DFT results

* Ba-La-Al compound BaLa3Al2 [Pmc21]: DFT (r2SCAN) R at λ = 450 nm 61 %, R at λ = 550 nm 61 %, R at λ = 633 nm 59 %, R at λ = 650 nm 59 %
* Ru-Rh compound Ru3Rh [Pmmn]: DFT (r2SCAN) R at λ = 450 nm 73 %, R at λ = 550 nm 73 %, R at λ = 633 nm 70 %, R at λ = 650 nm 70 %
* barium calcium palladium antimonide Ba2CaPd4Sb3 [P-4m2]: r²SCAN+rVV10 R at λ = 450 nm 34 %, R at λ = 550 nm 34 %, R at λ = 633 nm 48 %, R at λ = 650 nm 49 %
* zirconium carbide Zr3C [R-3m]: DFT (r2SCAN) R at λ = 450 nm 43 %, R at λ = 550 nm 38 %, R at λ = 633 nm 38 %, R at λ = 650 nm 40 %
* ZrTe3 [Cmcm]: r²SCAN+rVV10 R at λ = 450 nm 36 %, R at λ = 550 nm 38 %, R at λ = 633 nm 39 %, R at λ = 650 nm 40 %
* tantalum niobium carbide Ta3NbC4 [Cmmm]: DFT (r2SCAN) R at λ = 450 nm 30 %, R at λ = 550 nm 54 %, R at λ = 633 nm 65 %, R at λ = 650 nm 66 %
* SrMg4Cu [Pmma]: DFT (r2SCAN) R at λ = 450 nm 76 %, R at λ = 550 nm 77 %, R at λ = 633 nm 73 %, R at λ = 650 nm 73 %
* Mg5Rh6As [Immm]: DFT (r2SCAN) R at λ = 450 nm 51 %, R at λ = 550 nm 55 %, R at λ = 633 nm 57 %, R at λ = 650 nm 58 %
* La2Ni4GeAs3 [P-4m2]: DFT (r2SCAN) R at λ = 450 nm 42 %, R at λ = 550 nm 44 %, R at λ = 633 nm 46 %, R at λ = 650 nm 47 %
* LaTe2S [Cmcm]: r²SCAN+rVV10 R at λ = 450 nm 47 %, R at λ = 550 nm 58 %, R at λ = 633 nm 59 %, R at λ = 650 nm 61 %
* Zr5Pt [Cmmm]: DFT (r2SCAN) R at λ = 450 nm 56 %, R at λ = 550 nm 57 %, R at λ = 633 nm 61 %, R at λ = 650 nm 62 %
* La-Rh-Ga compound La3Rh4Ga2 [C2/m]: DFT (r2SCAN) R at λ = 450 nm 51 %, R at λ = 550 nm 52 %, R at λ = 633 nm 53 %, R at λ = 650 nm 53 %